Computed values

the gas-phase dissociative electron attachment e⁻ + (SiMeCl2)2 → CH3SiCl2SiCl2 + CH3⁻, parent molecule: 1,1,2,2-tetrachloro-1,2-dimethyldisilane by CCSD(T)//ωB97X-D3(BJ) (remark: not checked against measurements) → thermochemical threshold at 0 K 3.80 eV
wurtzite Ga0.67Sc0.33N(0001) capacitor with N-terminated MoN(0001) electrodes under short-circuit boundary conditions, 8 cation planes thick, ordered alloy with zigzag chains of the rarer cation, NiAs-type MoN strained to fit the film, abrupt single-domain model by LDA on r2SCAN+rVV10 geometries (remark: the same calculation in HSE06 missed its lab check; an electrode reconstructed) → electron injection barrier at the electrode from which the polarization points away 2.55 eV, electron Schottky barrier height with polarization pointing toward the interface 2.33 eV, hole Schottky barrier height with polarization pointing away from the interface 0.52 eV, E_F − E_V at the interface that the polarisation points towards 0.74 eV
a-InGaZnO4 (low density, 5.24 g/cc), O atom (neighbours Ga at 1.82 Å (which has 3 O), Zn at 1.86 Å (3 O), In at 2.24 Å (5 O); 2.65 Å from the defect) at an O vacancy holding one H (charge +1; as H on metal; the missing O was bonded to 2 Ga and 2 Zn; nearest metals Ga at 1.8 Å, Ga at 1.9 Å, Zn at 2.6 Å, Zn at 3.3 Å and Zn at 3.6 Å) by r2SCAN meta-GGA (remark: such values missed their lab check; a learned potential made the glass) → electric quadrupole coupling constant C_Q of the O-17 nucleus 5.69 MHz, EFG asymmetry parameter η 0.66
amorphous In-Ga oxide (In:Ga = 1:1), O atom (bonded to 3 In; 3.67 Å from the defect) at interstitial H (charge -1; as a hydroxyl; nearest metals Ga at 2.4 Å, Ga at 2.5 Å, In at 2.7 Å, In at 2.7 Å and Ga at 2.7 Å) by HSE06 on r2SCAN geometries (remark: such values missed their lab check; a learned potential made the glass; metals trap two of the electrons, and in HSE06 such forms are almost never as stable as charge +1; includes a lasting rearrangement of the glass) → electric quadrupole coupling constant C_Q of the O-17 nucleus 5.34 MHz
bare W(110), reaction Mo(NMe2)4 → C8H23MoN4* + H* (by C-H scission; Mo(NMe2)4 = tetrakis(dimethylamido)molybdenum) at a full inhibitor layer of acetic acid (bound by AcOH → C2H3O2* + ½ H2; 7.4 per nm²), less one molecule per cell,, 1.48 nm² cell, gas at 10 Pa by transition-state theory on rev-vdW-DF2//r2SCAN+rVV10 (remark: not checked against measurements; a product has no bond to the surface, and might desorb; an unconfirmed saddle; the inhibitors move aside, over an unknown barrier; with estimated vibrations) → log10(k_rev/s⁻¹) at 250 °C -1.7
loss of O⁻ from PdOBr on gas-phase electron attachment to leave neutral PdBr by PBE0-D3(BJ)//ωB97X-D3(BJ) (remark: not checked against measurements) → thermochemical threshold at 0 K 1.13 eV
bare CoSi2(111), ending in a Si-Co-Si trilayer, C atom (bonded to 2 O and C) of intact adsorbed acetic acid, coverage 0.91 per nm² by r2SCAN ΔSCF on r2SCAN+rVV10 geometries (remark: not checked against measurements; at best metastable, as a reacted form is lower) → vacuum-referenced C 1s binding-energy shift (work function of the adsorbate-free surface added) vs. gas-phase AcOH (C bonded to 2 O and C) -2.25 eV, carbon 1s binding energy shift excluding final-state relaxation (measured from C with 2 O and one C as bonded neighbours in AcOH vapour, aligned to the vacuum level by adding the adsorbate-free work function) 2.69 eV, final-state contribution to the C 1s core-level shift relative to C bonded to 2 O and C in gas-phase AcOH after adding the work function of the adsorbate-free surface -4.94 eV
TiSi2(001) (Strukturbericht C54, clean surface), Al atom (in C2H6AlCl; bonded to 2 C and Cl, and to 2 Si and 2 Ti of the surface) of reacted AlMe2Cl (inserted into a surface bond), coverage 0.64 per nm² by r2SCAN+rVV10 (remark: the thin slab distorts; the surface is metastable, as it has a lower form; other products may be lower) → max. Al-Ti bond length (adsorbate-substrate) 2.91 Å, Δz above the uppermost heavy atom of the adsorbate-free surface 1.4 Å
free-standing (10-11) film of 6 cation layers cut from hexagonal (P-3m1) La2O3, indexed on a 3.9 × 3.9 × 6.1 Å cell, bare by r2SCAN+rVV10 (remark: not checked against measurements) → effective coordination number in cation layer 1 from the surface, averaged over both faces 4.8, effective coordination number in cation layer 2 from the surface, averaged over both faces 6.5, effective coordination number in cation layer 3 from the surface, averaged over both faces 5.7
hydroxylated α-Al2O3(0001), with 15.3 bridging OH per nm², O atom (bonded to C and Ti; accepting 2 H bonds from O; one of 4 alike) of intact adsorbed Ti(OiPr)4, coverage 0.73 per nm² by r2SCAN ΔSCF on r2SCAN+rVV10 geometries (remark: its lab check passed, but had no case like this) → O 1s core-level binding energy (CLBE, from the surface's pre-adsorption vacuum level, aligned to one measured peak) 535.61 eV, O 1s binding energy shift relative to the substrate peak 1.37 eV, initial-state component of the O 1s binding energy shift with respect to the substrate line 1.76 eV, final-state (screening) contribution to the O 1s binding energy shift from the substrate line -0.39 eV
aqueous cleavage of the B-O bond of B(OH)2-OPO(OH)2 (a cluster model of borophosphosilicate glass) by OH⁻, 3 further explicit waters, etchant at 1 mol/L, associative path by LC-ωPBE-D3(BJ)/SMD//B3LYP-D4 (remark: this method missed its lab check) → Gibbs free energy of activation ΔG‡ at 25 °C for the greatest climb from the reactants or any previously reached minimum 27.3 kJ mol⁻¹, common logarithm of the transition-state theory (TST) rate per bond per second in 1 molar etchant at 25 °C 8.0
Hf0.5Zr0.5O2:Sc (Pca2₁, 6.25% cation-site substitution, 1.56% of O sites vacant for charge balance), stress-free, one quasi-random Hf15Zr15Sc2O63 cell, uniform polarization reversal with oxygen crossing the cation planes, through Pbcm by DFT (PBEsol) (remark: not checked against measurements) → polarisation switching barrier 150.2 meV per formula unit, E_reversed − E_initial (dopants fixed in place) 2.3 meV per formula unit, spontaneous polarization P_s (half the switched charge along c) 66.6 μC/cm2